DFT results

With PBEsol+SOC, we obtain for niobium-site chromium (CrNb) in cubic NbCo₂ [Fd-3m, cubic] (sublattice concentration 1/8) a density of states within about 0.4 eV of the Fermi energy of 1.476 states/eV per atom, a max. atomic spin moment ms of 2.326 μ_B and a maximum absolute local orbital moment of 0.017 μ_B. With HSE, we obtain for the tetragonal Sc₃Ni₂Ga (110) surface [P4/mmm, tetragonal] (4.5 Å slab) (remark: doubtful) a density of states within about 0.2 eV of the Fermi energy of 0.726 states/eV per atom.